Computed values

compound, case, theory, remark, bilayer binding energy [J/m²]
BiSbSe2Te, "two-dimensional crystal, parallel bilayer, Se-on-Sb stacking", PET-MAD-S 1.6+D3(BJ) (machine-learned potential), -, 0.324
WSe2, "two-dimensional crystal, double layer, interlayer rotation 180°, Se–Se eclipsed across the interface", PBE+D3(BJ), -, 0.384
InSe, "sheet, two layers, parallel, Se over In", PBE+D3(BJ), -, 0.300
MgI2, "sheet, two layers, parallel, I over I", PBE+D3(BJ), -, 0.140
GaTe, "two-dimensional crystal, 2L, θ = 0°, Te-over-hollow registry", PET-OMat-S+D3(BJ) (machine-learned potential), -, 0.297
WSSe, "two-dimensional crystal, parallel bilayer, S-on-W stacking", PBE+D3(BJ), -, 0.553
PtSe2, "sheet, two layers, parallel, Se over Se", DFT (LDA), -, 0.094
CdCl2, "sheet, two layers, turned 180°, Cl over Cl", rev-vdW-DF2, -, 0.113
ZrSSe, "two-dimensional crystal, 180°-twisted bilayer, S-on-Se stacking", PET-OMAD-S+D3(BJ) (machine-learned potential), -, 0.470
ScSbSeTe2, "two-dimensional crystal, parallel bilayer, Se-on-Te stacking", PBE+D3(BJ), -, 0.251
WS2, "two-dimensional crystal, parallel-stacked bilayer, S on top of S", PBE+D3(BJ), -, 0.359
Bi2S3, "two-dimensional crystal, double layer, interlayer rotation 180°, S–S eclipsed across the interface", r2SCAN+D4, -, 0.128
Bi2Te3, "two-dimensional crystal, bilayer, parallel stacking, Te above subsurface Te", DFT (LDA), -, 0.300
MoSTe, "two-dimensional crystal, 2L, θ = 0°, Te-over-hollow registry", r2SCAN+rVV10, -, 0.368
VPO3, "two-dimensional crystal, bilayer, parallel stacking, O above subsurface O", DFT (LDA), doubtful: it includes the strain energy of another functional's geometry, -1.397
CdBr2, "two-dimensional crystal, double layer, interlayer rotation 180°, Br–Br eclipsed across the interface", DFT (LDA), -, 0.056
BiSbTe3, "sheet, two layers, parallel, Te over a deeper Te", PBE+D3, -, 0.352
InS, "two-dimensional crystal, parallel-stacked bilayer, S on top of S", SevenNet-l3i5+D3(BJ) (machine-learned potential), -, 0.180
C, "sheet, two layers, parallel, C over a hollow", r2SCAN+rVV10, -, 0.323
PtSeTe, "two-dimensional crystal, 180°-twisted bilayer, Te-on-Se stacking", PBE+D3(BJ), -, 0.287
GaS, "sheet, two layers, turned 180°, S over S", PET-MAD-S 1.6+D3(BJ) (machine-learned potential), -, 0.174
InTe, "two-dimensional crystal, parallel bilayer, Te-on-In stacking", DFT (LDA), -, 0.175
In2TeSe, "two-dimensional crystal, 180°-twisted bilayer, Se-on-In stacking", PBE+D3(BJ), -, 0.298
BiSbSe3, "two-dimensional crystal, parallel bilayer, Se-on-Sb stacking", PET-OMat-S+D3(BJ) (machine-learned potential), -, 0.342
ZrS2, "sheet, two layers, turned 180°, S over S", DFT (LDA), -, 0.112
CdI2, "sheet, two layers, turned 180°, I over I", MACE-MPA-0+D3(BJ) (machine-learned potential), -, 0.126
Ga2SeS, "two-dimensional crystal, 180°-twisted bilayer, Se-on-S stacking", DFT (LDA), -, 0.077
MoTe2, "two-dimensional crystal, 2L, θ = 180°, Te-over-hollow registry", rev-vdW-DF2, -, 0.299
PbBi2Te4, "two-dimensional crystal, two monolayers stacked with a 180° twist, tellurium above deeper-lying tellurium", rev-vdW-DF2, -, 0.291
GaCBr, "two-dimensional crystal, parallel bilayer, Br-on-Ga stacking", PBE+D3(BJ), -, 0.292
PtO2, "sheet, two layers, parallel, O over a deeper O", PBE+D3(BJ), -, 0.424
HfSSe, "two-dimensional crystal, parallel bilayer, S-on-Hf stacking", PBE+D3(BJ), -, 0.351